Relaxed structures from a DFT study of a Ge dangling bond (backed by two Ge and one Si) near the interface of SiO2 on relaxed Si0.25Ge0.75(001)

They can include metastable forms and reference structures, such as a clean host or a free molecule. Learned potentials proposed many of the starting structures, and made any amorphous part.

A reaction's end (Ge70H6NO72Si66, net moment 1 μB), relaxed in r2SCAN:
215
Lattice="11.2212 0 0 0 11.2212 0 0.0683 0.5976 30.4881" pbc="T T T"
O 10.571 5.547 0.125
H 3.344 9.05 0.13
O 6.008 9.517 0.072
O 11.21 0.285 0.375
Ge 6.785 1.324 0.476
Ge 1.693 7.333 0.489
O 3.839 11.011 0.51
Si 4.788 4.861 0.749
Si 1.059 1.449 0.803
Si 6.638 6.44 0.754
Si 10.115 10.37 0.833
Si 9.627 4.487 0.918
Si 5.896 8.595 1.44
Si 2.897 0.338 1.79
H 4.449 8.685 1.817
Ge 5.707 2.987 1.942
Ge 2.893 5.764 1.937
Ge 8.352 0.181 2.027
Ge 0.132 8.632 1.952
Ge 11.077 2.99 2.1
Ge 8.306 5.787 2.326
Ge 4.225 1.606 3.33
Ge 7.013 9.793 3.284
Ge 1.645 10.003 3.293
Ge 1.444 4.356 3.374
Ge 9.889 7.271 3.428
Ge 9.741 1.553 3.518
Ge 4.223 7.041 3.548
Ge 7.062 4.195 3.61
Ge 0.072 0.096 4.74
Ge 5.607 11.286 4.691
Si 2.843 2.966 4.774
Ge 0.029 5.764 4.796
Si 2.904 8.595 4.806
Si 8.466 8.602 4.798
Ge 5.623 5.629 4.935
Si 8.473 2.906 4.989
Ge 1.449 1.557 6.148
Ge 7.012 1.466 6.195
Si 4.169 4.28 6.25
Si 9.868 4.357 6.221
Ge 1.456 7.194 6.166
Ge 7.086 7.163 6.175
Si 4.244 9.961 6.176
Si 9.856 9.953 6.161
Ge 5.6 2.896 7.602
Ge 0.043 2.959 7.58
Ge 2.823 5.746 7.591
Ge 8.471 5.745 7.601
Ge 5.642 8.579 7.561
Ge 11.226 8.57 7.582
Ge 8.477 11.325 7.583
Ge 2.853 11.351 7.569
Ge 9.847 1.556 9.003
Ge 1.44 4.334 9.028
Ge 7.052 4.312 9
Ge 4.228 7.178 8.992
Ge 9.829 7.171 9.038
Ge 1.446 9.948 9.011
Ge 7.064 9.937 9.012
Ge 4.205 1.534 9.054
Si 2.847 2.972 10.42
Si 8.473 2.95 10.393
Ge 5.612 5.733 10.391
Ge 11.217 5.716 10.425
Si 2.853 8.564 10.403
Si 8.431 8.569 10.414
Ge 5.645 11.342 10.433
Ge 0.025 11.356 10.427
Ge 1.458 1.592 11.813
Ge 7.083 1.584 11.801
Si 9.816 4.309 11.795
Si 4.211 4.351 11.782
Ge 1.45 7.137 11.771
Ge 7.024 7.165 11.785
Si 4.233 9.937 11.775
Si 9.805 9.945 11.755
Ge 11.178 8.526 13.098
Ge 5.656 3.04 13.171
Ge 11.237 2.991 13.232
Ge 2.822 5.7 13.216
Ge 8.419 5.71 13.156
Ge 5.58 8.552 13.206
Ge 2.902 11.369 13.164
Ge 8.481 11.353 13.195
Ge 1.382 9.943 14.428
Ge 4.333 1.597 14.586
Ge 9.833 1.589 14.648
Ge 9.828 7.077 14.565
Ge 4.129 7.173 14.648
Ge 7.076 9.913 14.587
Ge 1.44 4.332 14.738
Ge 6.991 4.452 14.691
Si 8.5 8.522 15.937
Si 2.655 8.584 15.929
Si 8.421 3.016 15.994
Ge 0.072 11.333 15.96
Ge 5.747 11.36 16.006
Si 2.878 2.866 16.052
Ge 11.236 5.81 16.147
Ge 5.556 5.911 16.149
Ge 3.76 10.363 17.036
Si 2.03 0.853 17.122
Si 10.3 9.501 17.121
Si 7.201 1.551 17.341
Si 0.829 7.83 17.27
Si 4.256 4.297 17.392
Si 7.042 7.391 17.428
Ge 9.893 4.204 17.497
H 10.908 3.161 17.988
O 8.411 0.894 18.273
O 7.73 6.285 18.392
O 3.288 5.089 18.507
O 6.461 8.55 18.455
H 3.954 10.015 18.507
Si 5.54 2.672 18.552
O 9.874 9.928 18.66
O 1.847 0.803 18.782
O 1.026 7.712 18.921
O 4.357 1.608 18.976
Si 8.875 5.515 19.228
Si 8.986 11.078 19.374
Si 2.916 1.59 19.711
O 0.881 5.227 19.665
O 2.265 3.047 19.839
Si 2.372 4.63 19.765
O 9.938 6.625 19.772
O 6.211 3.183 19.938
Si 6.622 9.164 19.95
Si 0.317 6.713 19.983
O 7.678 10.382 20.036
O 9.938 0.623 20.459
O 8.145 4.849 20.52
O 5.181 9.701 20.494
Si 6.699 4.29 20.991
O 5.566 5.447 21.037
O 7.115 8.009 20.994
O 3.169 0.997 21.174
O 2.974 5.117 21.173
O 3.93 7.521 21.261
O 0.652 7.16 21.494
Si 4.205 5.991 21.705
Si 4.386 9 21.733
Si 10.524 11.471 21.933
O 10.032 9.95 22.15
O 3.099 9.842 22.209
O 0.914 11.47 22.168
O 6.858 3.544 22.4
Si 2.521 11.358 22.364
Si 6.906 7.993 22.605
O 5.504 8.78 22.915
O 9.858 1.236 23.022
Si 0.487 6.912 23.079
O 6.879 6.48 23.157
O 4.211 5.86 23.317
O 11.012 5.491 23.4
O 8.116 8.689 23.368
Si 9.637 9.15 23.484
O 10.723 8.004 23.724
O 3.04 0.695 23.791
O 1.913 7.018 23.816
Si 6.542 3.086 23.908
O 5.138 2.3 24.002
Si 9.277 1.96 24.344
O 9.795 3.467 24.329
O 7.664 2.012 24.354
Si 3.2 6.331 24.495
Si 10.106 4.996 24.645
Si 7.155 5.946 24.668
Si 4.056 1.426 24.821
O 6.547 4.443 24.817
O 8.757 5.866 24.843
O 9.638 10.093 24.76
O 2.796 5.031 25.347
O 3.916 7.421 25.445
O 9.768 1.233 25.708
O 3.187 2.452 25.71
O 6.511 7.026 25.703
O 4.778 11.595 25.832
O 10.935 5.106 26.021
Si 10.205 10.923 25.98
O 0.605 10.812 26.056
Si 3.2 3.897 26.414
Si 5.178 7.633 26.442
O 5.216 9.206 26.859
O 4.622 4.215 27.106
Si 4.529 10.658 27.14
O 9.597 10.286 27.339
O 2.916 10.512 27.312
Si 1.415 11.064 27.439
O 2.135 3.868 27.602
Si 10.691 5.08 27.608
O 1.265 1.403 27.783
O 4.995 6.747 27.782
O 9.197 5.615 27.96
O 10.904 3.572 28.207
Si 5.211 5.204 28.236
O 0.554 6.096 28.265
Si 1.149 2.884 28.39
O 6.772 4.792 28.358
O 5.052 11.363 28.52
O 0.672 10.212 28.605
Si 10.325 9.755 28.683
O 10.351 8.162 28.902
Si 8.04 5.474 29.083
H 2.734 9.195 29.216
Si 0.17 7.058 29.514
O 4.496 5.022 29.678
H 7.646 2.464 29.789
O 7.495 6.867 29.757
O 1.603 2.822 29.933
O 9.543 10.426 29.918
N 3.098 8.842 30.093
Si 5.322 11.493 30.139
O 8.649 4.519 30.261

A reaction's end (Ge70H6NO72Si66, net moment 1 μB), relaxed in r2SCAN:
215
Lattice="11.2212 0 0 0 11.2212 0 0.0683 0.5976 30.4881" pbc="T T T"
O 10.588 5.553 0.13
O 11.143 0.331 0.355
O 5.385 9.288 0.44
O 3.579 11.103 0.441
Ge 6.684 1.189 0.52
Ge 1.79 7.48 0.455
Si 4.809 4.82 0.726
Si 6.693 6.378 0.749
Si 0.981 1.49 0.825
Si 10.091 10.384 0.839
Si 9.646 4.492 0.921
Si 5.889 8.375 1.737
Si 2.758 0.355 1.826
Ge 5.661 2.935 1.941
Ge 2.903 5.799 1.86
Ge 8.346 0.19 2.038
Ge 0.07 8.637 1.957
Ge 11.057 3.031 2.131
Ge 8.315 5.749 2.35
Ge 4.157 1.6 3.332
Ge 1.452 4.411 3.35
Ge 4.288 7.254 3.282
Ge 7.042 9.832 3.336
Ge 1.556 10.016 3.311
Ge 9.708 1.594 3.533
Ge 9.829 7.296 3.457
Ge 7.003 4.191 3.602
Si 2.902 8.622 4.738
Ge 5.573 11.311 4.699
Ge 0.026 0.125 4.755
Si 2.812 3 4.769
Ge 5.557 5.745 4.801
Ge 0.014 5.796 4.783
Si 8.44 8.611 4.862
Si 8.43 2.939 4.998
Ge 1.419 1.589 6.144
Ge 1.464 7.226 6.128
Ge 6.987 1.488 6.199
Si 4.163 4.359 6.181
Si 9.851 4.385 6.21
Ge 7.031 7.168 6.171
Si 4.213 9.969 6.159
Si 9.838 9.979 6.185
Ge 2.832 0.152 7.552
Ge 5.578 2.96 7.561
Ge 11.236 2.984 7.577
Ge 2.807 5.772 7.569
Ge 8.446 5.766 7.586
Ge 0.017 8.594 7.567
Ge 5.602 8.594 7.558
Ge 8.449 11.345 7.593
Ge 4.192 1.575 9.016
Ge 9.828 1.577 9.002
Ge 7.039 4.333 8.992
Ge 1.425 4.36 9.01
Ge 4.201 7.194 8.991
Ge 9.821 7.196 9.012
Ge 1.441 9.971 9.009
Ge 7.035 9.951 9.007
Si 2.833 2.994 10.402
Si 8.457 2.97 10.391
Ge 11.203 5.739 10.411
Ge 5.598 5.752 10.382
Si 2.839 8.583 10.405
Si 8.422 8.588 10.398
Ge 5.624 11.376 10.411
Ge 11.233 11.375 10.42
Si 9.794 9.962 11.745
Ge 1.453 1.611 11.802
Ge 7.07 1.599 11.795
Si 9.809 4.328 11.786
Si 4.201 4.366 11.772
Ge 1.436 7.155 11.768
Ge 7.019 7.181 11.773
Si 4.225 9.961 11.765
Ge 8.412 5.726 13.149
Ge 11.167 8.545 13.094
Ge 11.233 3.008 13.221
Ge 5.644 3.054 13.166
Ge 2.816 5.714 13.208
Ge 5.578 8.572 13.193
Ge 2.896 11.387 13.158
Ge 8.473 11.367 13.188
Ge 1.379 9.959 14.422
Ge 4.331 1.607 14.585
Ge 9.834 1.6 14.638
Ge 9.824 7.09 14.557
Ge 4.131 7.185 14.637
Ge 7.076 9.921 14.583
Ge 1.44 4.341 14.732
Ge 6.988 4.462 14.684
Si 8.503 8.532 15.935
Si 2.656 8.596 15.917
Si 8.421 3.023 15.984
Ge 0.075 11.348 15.96
Ge 5.752 11.367 16.005
Si 2.876 2.873 16.053
Ge 11.236 5.821 16.135
Ge 5.559 5.923 16.146
Ge 3.763 10.368 17.034
Si 2.034 0.859 17.131
Si 10.306 9.513 17.118
Si 7.218 1.553 17.341
Si 0.832 7.836 17.259
Si 4.265 4.298 17.386
Si 7.053 7.397 17.427
Ge 9.896 4.213 17.484
H 10.912 3.17 17.973
O 8.43 0.912 18.286
O 7.735 6.293 18.401
Si 5.553 2.669 18.543
O 3.304 5.08 18.514
O 6.482 8.566 18.453
H 3.958 10.011 18.503
O 9.892 9.941 18.661
O 1.861 0.803 18.795
O 1.034 7.706 18.909
O 4.37 1.608 18.975
Si 8.884 5.514 19.223
Si 9.012 11.092 19.381
Si 2.936 1.585 19.722
O 0.894 5.217 19.659
Si 2.385 4.623 19.769
O 9.951 6.618 19.776
O 2.284 3.041 19.865
O 6.226 3.173 19.931
Si 6.652 9.175 19.946
Si 0.332 6.705 19.971
O 7.704 10.395 20.045
O 9.971 0.625 20.474
O 8.162 4.837 20.518
O 5.211 9.703 20.501
Si 6.714 4.278 20.983
O 5.586 5.439 21.023
O 7.152 8.015 20.983
O 3.205 0.991 21.186
O 2.985 5.123 21.174
O 3.963 7.516 21.263
O 0.683 7.152 21.48
Si 4.229 5.982 21.695
Si 4.422 8.992 21.735
Si 10.568 11.474 21.944
O 3.132 9.828 22.214
O 10.078 9.952 22.16
O 0.959 11.469 22.19
O 6.854 3.529 22.395
Si 2.567 11.346 22.377
Si 6.949 7.991 22.592
O 5.543 8.767 22.915
O 9.912 1.24 23.039
O 6.932 6.47 23.13
Si 0.522 6.893 23.061
O 4.248 5.834 23.308
O 11.056 5.467 23.384
O 8.155 8.688 23.364
Si 9.68 9.138 23.485
O 10.756 7.979 23.712
O 3.112 0.651 23.812
O 1.948 6.993 23.804
Si 6.577 3.081 23.913
O 5.19 2.273 24.058
O 7.722 2.032 24.349
Si 9.333 1.959 24.364
O 9.887 3.452 24.401
Si 3.235 6.307 24.48
Si 7.211 5.938 24.638
Si 10.172 4.998 24.656
O 6.585 4.447 24.807
O 8.808 5.849 24.827
O 9.695 10.063 24.773
Si 4.093 1.402 24.86
O 2.845 5.022 25.363
O 3.957 7.41 25.417
O 9.783 1.206 25.727
O 3.186 2.433 25.702
O 6.571 7.034 25.666
O 4.803 11.607 25.929
O 11.009 5.184 26.02
Si 10.235 10.903 25.998
O 0.636 10.821 26.092
Si 3.244 3.872 26.416
Si 5.23 7.608 26.393
O 5.229 9.168 26.865
O 4.695 4.148 27.071
Si 4.547 10.618 27.194
O 2.927 10.474 27.341
O 9.624 10.264 27.351
Si 1.435 11.07 27.48
O 2.22 3.866 27.64
Si 10.763 5.118 27.61
O 5.049 6.685 27.72
O 1.338 1.41 27.819
O 9.257 5.618 27.96
O 10.966 3.591 28.161
Si 5.289 5.139 28.195
O 6.849 4.752 28.32
O 0.617 6.121 28.3
Si 1.197 2.9 28.411
O 0.689 10.222 28.645
H 2.976 8.975 28.731
Si 10.339 9.75 28.71
O 5.05 11.165 28.653
H 3.63 7.477 28.943
O 10.376 8.16 28.921
Si 8.1 5.444 29.074
N 3.365 8.336 29.418
O 4.55 5.017 29.627
Si 0.222 7.086 29.561
H 7.421 2.326 29.749
O 7.53 6.832 29.739
H 4.205 8.756 29.811
O 9.524 10.425 29.921
O 1.582 2.858 29.969
O 8.684 4.484 30.259
Si 5.119 11.362 30.3

A reaction's end (Ge70H6NO72Si66, net moment 1 μB), relaxed in r2SCAN:
215
Lattice="11.2212 0 0 0 11.2212 0 0.0683 0.5976 30.4881" pbc="T T T"
O 10.479 5.596 0.047
O 11.146 0.278 0.391
O 5.628 9.409 0.431
Ge 6.722 1.228 0.496
H 2.041 4.345 0.459
Ge 1.591 7.347 0.481
O 3.666 11.155 0.474
Si 4.845 4.818 0.719
Si 6.694 6.392 0.715
Si 0.984 1.455 0.812
Si 10.079 10.341 0.847
Si 9.62 4.49 0.873
Ge 2.613 5.379 1.485
Si 5.904 8.39 1.681
Si 2.802 0.381 1.826
Ge 8.332 0.166 2.035
Ge 5.703 2.948 1.954
Ge 0.114 8.637 1.984
Ge 11.044 3.02 2.097
Ge 8.316 5.749 2.324
Ge 4.302 7.273 3.242
Ge 4.192 1.611 3.343
Ge 7.041 9.803 3.343
Ge 1.608 10.029 3.314
Ge 1.424 4.361 3.391
Ge 9.869 7.263 3.431
Ge 9.702 1.579 3.502
Ge 7.027 4.202 3.609
Ge 0.043 0.134 4.737
Si 2.928 8.611 4.735
Ge 5.592 11.3 4.702
Si 2.834 2.987 4.782
Ge 0.029 5.782 4.802
Ge 5.552 5.75 4.774
Si 8.482 8.602 4.834
Si 8.45 2.93 4.989
Ge 1.438 1.579 6.147
Ge 1.483 7.225 6.127
Ge 7.056 7.162 6.144
Ge 7.003 1.486 6.196
Si 4.177 4.365 6.178
Si 9.863 4.37 6.216
Si 4.231 9.965 6.163
Si 9.864 9.978 6.17
Ge 5.634 8.588 7.545
Ge 0.035 2.975 7.58
Ge 5.593 2.959 7.555
Ge 2.823 5.771 7.569
Ge 8.455 5.755 7.582
Ge 0.034 8.594 7.562
Ge 8.469 11.34 7.583
Ge 2.847 11.366 7.557
Ge 4.206 1.577 9.014
Ge 9.843 1.569 9
Ge 7.049 4.328 8.992
Ge 1.441 4.358 9.011
Ge 4.225 7.193 8.982
Ge 9.832 7.193 9.002
Ge 7.055 9.949 9.001
Ge 1.453 9.968 9.01
Si 2.846 2.993 10.404
Si 8.469 2.964 10.387
Ge 5.609 5.748 10.382
Ge 11.213 5.736 10.406
Si 2.857 8.579 10.398
Si 8.436 8.584 10.395
Ge 0.024 11.37 10.422
Ge 5.638 11.374 10.405
Si 9.805 9.957 11.746
Ge 1.462 1.609 11.8
Ge 7.082 1.595 11.793
Si 9.818 4.324 11.781
Si 4.212 4.364 11.774
Ge 1.449 7.152 11.761
Ge 7.03 7.178 11.77
Si 4.237 9.96 11.759
Ge 8.42 5.719 13.146
Ge 11.18 8.539 13.091
Ge 11.241 3.005 13.22
Ge 5.656 3.05 13.165
Ge 2.823 5.712 13.208
Ge 5.587 8.569 13.189
Ge 2.905 11.385 13.154
Ge 8.482 11.362 13.188
Ge 1.389 9.957 14.419
Ge 4.336 1.606 14.582
Ge 9.839 1.599 14.638
Ge 9.832 7.082 14.554
Ge 4.138 7.185 14.635
Ge 7.082 9.918 14.58
Ge 1.445 4.338 14.732
Ge 6.996 4.459 14.687
Si 8.505 8.522 15.928
Si 2.662 8.594 15.917
Si 8.427 3.02 15.99
Ge 0.081 11.344 15.956
Ge 5.753 11.364 15.999
Si 2.882 2.871 16.053
Ge 11.239 5.814 16.138
Ge 5.56 5.919 16.145
Ge 3.767 10.368 17.034
Si 2.038 0.858 17.129
Si 10.307 9.504 17.104
Si 7.211 1.549 17.337
Si 0.836 7.833 17.255
Si 4.263 4.301 17.393
Si 7.057 7.388 17.428
Ge 9.901 4.208 17.495
H 10.921 3.166 17.979
O 8.418 0.891 18.273
O 7.737 6.277 18.395
Si 5.553 2.672 18.547
O 3.298 5.083 18.517
O 6.487 8.551 18.458
H 3.968 10.012 18.503
O 9.883 9.921 18.646
O 1.861 0.804 18.79
O 1.031 7.716 18.905
O 4.365 1.619 18.985
Si 8.886 5.513 19.234
Si 9.007 11.074 19.367
Si 2.926 1.593 19.724
O 0.894 5.238 19.679
Si 2.38 4.63 19.777
O 9.947 6.628 19.774
O 2.265 3.047 19.855
O 6.242 3.176 19.926
Si 0.327 6.728 19.979
Si 6.652 9.158 19.954
O 7.706 10.378 20.044
O 9.979 0.612 20.44
O 8.162 4.845 20.531
O 5.209 9.69 20.498
Si 6.718 4.271 20.996
O 5.582 5.423 21.048
O 7.143 8 20.997
O 3.187 1 21.188
O 2.986 5.114 21.184
O 3.965 7.506 21.273
O 0.662 7.203 21.482
Si 4.225 5.974 21.717
Si 4.418 8.988 21.736
Si 10.558 11.47 21.92
O 3.127 9.828 22.203
O 10.033 9.964 22.156
O 0.946 11.446 22.178
O 6.862 3.506 22.398
Si 2.555 11.342 22.375
Si 6.934 7.979 22.607
O 5.536 8.773 22.92
O 9.903 1.26 22.989
Si 0.509 6.949 23.068
O 6.892 6.465 23.16
O 4.228 5.835 23.33
O 11.014 5.534 23.371
O 8.15 8.657 23.375
Si 9.655 9.166 23.496
O 10.774 8.052 23.742
O 3.091 0.649 23.81
O 1.94 7.021 23.796
Si 6.578 3.054 23.916
O 5.19 2.246 24.05
Si 9.332 1.978 24.314
O 9.812 3.497 24.278
O 7.719 1.994 24.352
Si 3.206 6.317 24.494
Si 10.129 5.018 24.621
Si 7.177 5.929 24.668
O 6.59 4.419 24.812
O 8.779 5.879 24.848
O 9.616 10.118 24.768
Si 4.08 1.396 24.858
O 2.775 5.027 25.35
O 3.924 7.399 25.452
O 9.87 1.272 25.671
O 3.184 2.451 25.681
O 6.517 6.995 25.711
O 4.767 11.597 25.932
O 10.98 5.104 25.984
Si 10.225 10.947 25.972
O 0.614 10.738 26.067
Si 3.21 3.887 26.399
Si 5.186 7.604 26.444
O 5.221 9.172 26.875
O 4.653 4.209 27.044
Si 4.521 10.609 27.206
O 9.579 10.389 27.349
O 2.91 10.453 27.363
Si 1.415 11.025 27.45
O 2.189 3.841 27.628
Si 10.736 5.068 27.572
O 1.289 1.382 27.717
O 5 6.724 27.796
O 9.239 5.587 27.923
O 10.94 3.557 28.158
Si 5.264 5.164 28.189
O 0.573 6.102 28.242
O 6.831 4.773 28.255
Si 1.17 2.846 28.364
O 0.642 10.238 28.644
O 5.045 11.199 28.64
Si 10.291 9.779 28.667
O 10.301 8.173 28.761
Si 8.078 5.435 29.033
Si 0.113 7.099 29.443
O 4.611 4.934 29.645
O 7.528 6.827 29.711
H 7.522 2.379 29.772
H 3.683 8.369 29.789
H 2.771 9.718 29.811
O 1.571 2.735 29.913
O 9.506 10.371 29.941
O 8.647 4.474 30.228
Si 5.176 11.4 30.275
N 3.097 8.949 30.385

A reaction's end (Ge70H6NO72Si66, net moment 1 μB), relaxed in r2SCAN:
215
Lattice="11.2212 0 0 0 11.2212 0 0.0683 0.5976 30.4881" pbc="T T T"
O 10.592 5.55 0.133
O 11.144 0.33 0.355
O 5.388 9.288 0.44
O 3.58 11.101 0.442
Ge 6.684 1.19 0.521
Ge 1.792 7.48 0.455
Si 4.811 4.819 0.727
Si 0.981 1.49 0.825
Si 6.694 6.378 0.75
Si 10.092 10.384 0.839
Si 9.647 4.49 0.921
Si 5.891 8.375 1.737
Si 2.759 0.355 1.826
Ge 5.662 2.935 1.943
Ge 2.906 5.799 1.86
Ge 8.347 0.19 2.038
Ge 0.071 8.637 1.957
Ge 11.058 3.03 2.131
Ge 8.317 5.748 2.351
Ge 4.157 1.6 3.333
Ge 1.454 4.411 3.349
Ge 4.29 7.254 3.282
Ge 7.043 9.832 3.336
Ge 1.557 10.016 3.311
Ge 9.709 1.593 3.534
Ge 9.83 7.296 3.458
Ge 7.005 4.191 3.602
Si 2.904 8.622 4.737
Ge 5.574 11.311 4.699
Ge 0.027 0.124 4.756
Si 2.814 3 4.769
Ge 5.559 5.745 4.801
Ge 0.016 5.796 4.783
Si 8.441 8.611 4.862
Si 8.432 2.939 4.999
Ge 1.421 1.59 6.144
Ge 1.466 7.226 6.128
Ge 6.988 1.488 6.199
Si 4.165 4.36 6.18
Si 9.852 4.385 6.21
Ge 7.033 7.169 6.172
Si 4.214 9.97 6.159
Si 9.839 9.979 6.185
Ge 2.833 0.153 7.551
Ge 0.017 2.984 7.577
Ge 5.579 2.96 7.561
Ge 2.809 5.772 7.569
Ge 8.448 5.767 7.586
Ge 0.019 8.595 7.567
Ge 5.604 8.594 7.558
Ge 8.451 11.345 7.593
Ge 4.194 1.575 9.016
Ge 9.829 1.577 9.002
Ge 7.041 4.333 8.992
Ge 1.427 4.36 9.01
Ge 4.202 7.195 8.991
Ge 9.823 7.196 9.012
Ge 1.443 9.971 9.009
Ge 7.037 9.951 9.007
Si 2.835 2.995 10.402
Si 8.458 2.971 10.391
Ge 11.205 5.74 10.411
Ge 5.599 5.753 10.382
Si 2.84 8.584 10.405
Si 8.424 8.589 10.398
Ge 5.626 11.376 10.411
Ge 11.235 11.376 10.42
Si 9.796 9.962 11.745
Ge 1.455 1.611 11.802
Ge 7.072 1.599 11.795
Si 9.81 4.329 11.786
Si 4.202 4.366 11.772
Ge 1.437 7.155 11.768
Ge 7.02 7.181 11.773
Si 4.227 9.961 11.765
Ge 8.413 5.726 13.149
Ge 11.168 8.545 13.094
Ge 11.234 3.008 13.221
Ge 5.646 3.054 13.165
Ge 2.817 5.715 13.208
Ge 5.58 8.572 13.193
Ge 2.897 11.387 13.158
Ge 8.474 11.367 13.188
Ge 1.38 9.959 14.422
Ge 4.332 1.607 14.585
Ge 9.835 1.6 14.637
Ge 9.825 7.091 14.557
Ge 4.132 7.186 14.637
Ge 7.078 9.922 14.583
Ge 1.441 4.341 14.732
Ge 6.989 4.462 14.684
Si 8.504 8.533 15.935
Si 2.657 8.596 15.917
Si 8.421 3.023 15.984
Ge 0.075 11.348 15.96
Ge 5.752 11.368 16.005
Si 2.877 2.872 16.052
Ge 11.236 5.821 16.134
Ge 5.559 5.923 16.145
Ge 3.763 10.369 17.033
Si 2.034 0.859 17.131
Si 10.307 9.513 17.118
Si 7.218 1.553 17.342
Si 0.833 7.836 17.259
Si 4.267 4.297 17.385
Si 7.053 7.398 17.427
Ge 9.896 4.213 17.483
H 10.913 3.17 17.973
O 8.431 0.912 18.287
O 7.736 6.294 18.4
Si 5.552 2.667 18.543
O 3.304 5.079 18.512
O 6.482 8.566 18.453
H 3.958 10.01 18.503
O 9.893 9.941 18.662
O 1.86 0.802 18.794
O 1.034 7.705 18.909
O 4.369 1.605 18.974
Si 8.884 5.513 19.222
Si 9.012 11.092 19.381
Si 2.935 1.584 19.722
O 0.894 5.215 19.656
Si 2.385 4.622 19.766
O 9.951 6.616 19.777
O 2.284 3.039 19.864
O 6.222 3.171 19.933
Si 6.651 9.175 19.946
Si 0.332 6.703 19.97
O 7.704 10.394 20.045
O 9.97 0.625 20.475
O 8.16 4.835 20.515
O 5.209 9.703 20.5
Si 6.713 4.277 20.982
O 5.586 5.439 21.023
O 7.15 8.015 20.984
O 3.203 0.992 21.187
O 2.984 5.123 21.171
O 3.962 7.516 21.261
O 0.685 7.146 21.48
Si 4.228 5.982 21.693
Si 4.419 8.993 21.733
Si 10.566 11.473 21.946
O 3.128 9.827 22.212
O 10.08 9.949 22.16
O 0.957 11.472 22.193
O 6.855 3.53 22.396
Si 2.565 11.346 22.377
Si 6.946 7.993 22.592
O 5.54 8.768 22.914
O 9.906 1.236 23.041
O 6.93 6.473 23.132
Si 0.52 6.886 23.06
O 4.244 5.833 23.306
O 11.055 5.46 23.383
O 8.15 8.694 23.363
Si 9.679 9.135 23.483
O 10.748 7.97 23.707
O 3.112 0.648 23.812
O 1.943 6.99 23.808
Si 6.575 3.081 23.913
O 5.189 2.271 24.056
O 7.721 2.035 24.353
Si 9.331 1.956 24.368
O 9.893 3.446 24.408
Si 3.234 6.307 24.48
Si 7.209 5.937 24.639
Si 10.172 4.994 24.657
O 6.579 4.448 24.806
O 8.805 5.842 24.825
O 9.702 10.055 24.773
Si 4.093 1.401 24.859
O 2.85 5.024 25.367
O 3.958 7.413 25.412
O 9.778 1.199 25.729
O 3.185 2.433 25.701
O 6.572 7.033 25.669
O 4.803 11.606 25.929
O 11.009 5.188 26.02
Si 10.236 10.898 25.999
O 0.636 10.82 26.094
Si 3.245 3.87 26.417
Si 5.228 7.607 26.392
O 5.229 9.166 26.867
O 4.696 4.141 27.075
Si 4.548 10.618 27.195
O 2.928 10.475 27.344
O 9.625 10.257 27.352
Si 1.435 11.07 27.482
O 2.219 3.865 27.64
Si 10.763 5.119 27.61
O 5.041 6.681 27.717
O 1.335 1.41 27.82
O 9.259 5.622 27.96
O 10.965 3.592 28.16
Si 5.289 5.137 28.194
O 6.85 4.756 28.317
O 0.619 6.121 28.3
Si 1.196 2.9 28.411
O 0.689 10.22 28.646
H 2.98 8.978 28.733
Si 10.339 9.747 28.712
O 5.053 11.165 28.652
H 3.632 7.48 28.947
O 10.376 8.158 28.925
Si 8.101 5.446 29.074
N 3.368 8.339 29.421
O 4.552 5.014 29.628
Si 0.224 7.084 29.563
H 7.421 2.327 29.749
O 7.53 6.834 29.739
H 4.208 8.757 29.817
O 9.524 10.425 29.922
O 1.581 2.859 29.969
O 8.685 4.485 30.258
Si 5.121 11.362 30.3
